First-principles data

[r²SCAN] BaBiO₂(NO₃) (Cm, No. 8): strongest infrared line wavenumber = 1419 1/cm, IR intensity of the most intense mode = 1358 km/mol, total infrared intensity = 5132 km/mol, max. polar LO freq. = 1478 1/cm
[r2SCAN+rVV10 and r2SCAN] Rb₃BP₂ (C2/c, No. 15): strongest infrared line wavenumber = 1131 1/cm, IR intensity of the most intense mode = 1864 km/mol, total infrared intensity = 2443 km/mol, max. polar LO freq. = 1172 1/cm
[r²SCAN] Ag₂Cr₂O₇ (P-1, No. 2): strongest infrared line wavenumber = 735 1/cm, IR intensity of the most intense mode = 1639 km/mol, total infrared intensity = 5640 km/mol, max. polar LO freq. = 998 1/cm
[r2SCAN+U and HSE06] CrP₂O₈ (C2/c, No. 15): strongest infrared line wavenumber = 990 1/cm, IR intensity of the most intense mode = 3880 km/mol, total infrared intensity = 15466 km/mol, max. polar LO freq. = 1269 1/cm
[r2SCAN+U and HSE06] pyroxene NaMnGe₂O₆: strongest infrared line wavenumber = 727 1/cm, IR intensity of the most intense mode = 1363 km/mol, total infrared intensity = 6948 km/mol, max. polar LO freq. = 934 1/cm
[r²SCAN] Ca2Sn (Pnma): strongest infrared line wavenumber = 128 1/cm, IR intensity of the most intense mode = 271 km/mol, total infrared intensity = 919 km/mol, max. polar LO freq. = 206 1/cm
[r2SCAN+U and HSE06] melilite-type Ca₂CoSi₂O₇: strongest infrared line wavenumber = 909 1/cm, IR intensity of the most intense mode = 1530 km/mol, total infrared intensity = 7330 km/mol, max. polar LO freq. = 1090 1/cm
[r²SCAN] MoO₃ (Cmcm, No. 63): strongest infrared line wavenumber = 138 1/cm, IR intensity of the most intense mode = 2983 km/mol, total infrared intensity = 8975 km/mol, max. polar LO freq. = 996 1/cm
[r2SCAN+rVV10 and r2SCAN] CaYCuTe2Se (Cmcm): strongest infrared line wavenumber = 159 1/cm, IR intensity of the most intense mode = 446 km/mol, total infrared intensity = 1666 km/mol, max. polar LO freq. = 215 1/cm
[r2SCAN and PBEsol+U] Cu₃Mo₂O₉ (P-1, No. 2): strongest infrared line wavenumber = 894 1/cm, IR intensity of the most intense mode = 1695 km/mol, total infrared intensity = 9743 km/mol, max. polar LO freq. = 984 1/cm
[r2SCAN+rVV10 and r2SCAN] KSnAs (P6₃mc, No. 186): strongest infrared line wavenumber = 187 1/cm, IR intensity of the most intense mode = 222 km/mol, total infrared intensity = 333 km/mol, max. polar LO freq. = 219 1/cm
[r²SCAN] InB3O6 (C2): strongest infrared line wavenumber = 1440 1/cm, IR intensity of the most intense mode = 2418 km/mol, total infrared intensity = 8927 km/mol, max. polar LO freq. = 1576 1/cm
[r2SCAN+rVV10 and r2SCAN] galena (PbS) (Fm-3m, No. 225): strongest infrared line wavenumber = 61 1/cm, IR intensity of the most intense mode = 2102 km/mol, total infrared intensity = 2102 km/mol, max. polar LO freq. = 225 1/cm; vs experimental value: zone-centre LO phonon 25.4 meV, or 205 cm⁻¹ (rock salt, 4 K)
[r²SCAN] BaSrY4O8 (Pmc21): strongest infrared line wavenumber = 262 1/cm, IR intensity of the most intense mode = 3673 km/mol, total infrared intensity = 11630 km/mol, max. polar LO freq. = 632 1/cm
[r2SCAN+rVV10 and r2SCAN] AsOF (Cc, No. 9): strongest infrared line wavenumber = 636 1/cm, IR intensity of the most intense mode = 725 km/mol, total infrared intensity = 1518 km/mol, max. polar LO freq. = 842 1/cm
[r2SCAN+rVV10 and r2SCAN] SiAsSe₃ (R-3, No. 148): strongest infrared line wavenumber = 402 1/cm, IR intensity of the most intense mode = 674 km/mol, total infrared intensity = 1402 km/mol, max. polar LO freq. = 421 1/cm
[r2SCAN+U and HSE06] Ni₂NbBO₆ (Pnma, No. 62): strongest infrared line wavenumber = 1013 1/cm, IR intensity of the most intense mode = 1320 km/mol, total infrared intensity = 9265 km/mol, max. polar LO freq. = 1115 1/cm
[r²SCAN] Ag3PO4 (C2/c): strongest infrared line wavenumber = 969 1/cm, IR intensity of the most intense mode = 1021 km/mol, total infrared intensity = 3854 km/mol, max. polar LO freq. = 1028 1/cm
[r2SCAN+U and HSE06] La₄FeGa₃O₁₂ (P-1, No. 2): strongest infrared line wavenumber = 265 1/cm, IR intensity of the most intense mode = 2916 km/mol, total infrared intensity = 18840 km/mol, max. polar LO freq. = 684 1/cm
[r²SCAN] Sr₂Cu₂ZnO₂Se₂ (I4/mmm, No. 139): strongest infrared line wavenumber = 285 1/cm, IR intensity of the most intense mode = 1496 km/mol, total infrared intensity = 3891 km/mol, max. polar LO freq. = 517 1/cm
[r2SCAN and HSE06] CuSeO₃ (P-1, No. 2): strongest infrared line wavenumber = 752 1/cm, IR intensity of the most intense mode = 243 km/mol, total infrared intensity = 2271 km/mol, max. polar LO freq. = 843 1/cm
[r²SCAN] beta-VO(PO4) (Pnma): strongest infrared line wavenumber = 999 1/cm, IR intensity of the most intense mode = 2649 km/mol, total infrared intensity = 9996 km/mol, max. polar LO freq. = 1199 1/cm
[r²SCAN] BiScO4 (Cmmm): strongest infrared line wavenumber = 360 1/cm, IR intensity of the most intense mode = 2083 km/mol, total infrared intensity = 6086 km/mol, max. polar LO freq. = 709 1/cm
[r2SCAN+U and HSE06] AgNiO(AsO₄) (P-1, No. 2): strongest infrared line wavenumber = 718 1/cm, IR intensity of the most intense mode = 3070 km/mol, total infrared intensity = 7775 km/mol, max. polar LO freq. = 888 1/cm